Simulation summary

## (100) As2 Ru2 Sr1 surface in I4/mmm, 4.2 Å thick
PBE results
work function: 4.09 eV

## (001) Au1 Ga1 surface in Pnma, 12.9 Å thick
PBE+D4 results
work function: 4.23 eV

## (001) In1 Te1 surface in Fm-3m, 15.7 Å thick
revPBE results
work function: 4.39 eV

## MnP-type PtGe in Pnma, (100) surface, 8.6 Å film
PBEsol results
work function: 4.87 eV